CdLaPTe (P3m1) by r²SCAN → volume per atom 30.4 Å^3/atom
K11CuSi12O12N12 (P1) by HSE → calculated Eg 4.53 eV
ordered Ge0.5Si0.5O2 (C2/c) by HSEsol → E_form -2.34 eV atom⁻¹
AlMgCaPN4 (I-4) by r²SCAN → shear modulus 89 GPa, E 224 GPa